Computed values

| Formula | System | Theory | Remark | BE(Zn 2p3/2) relative to E_vac of the surface prior to adsorption (single-line experimental calibration) [eV] |
|---|---|---|---|---|
| clean wurtzite ZnO(10-10) | surface Zn atom (bonded to 3 O, and to C of the adsorbate; 0.3 Å above the adsorbate-free surface's top heavy atom; one of 2 alike) beside the adsorbed product of the step AlMe2* → AlMe* + Me* (earlier: AlMe3 monomer dissociates at its bond to Me), coverage 0.75 per nm² | HSE06 ΔSCF on r2SCAN+rVV10 geometries | its lab check passed, but had no case like this; its calibration, in a metal, may not carry over; the product may have lower forms | 1026.08 |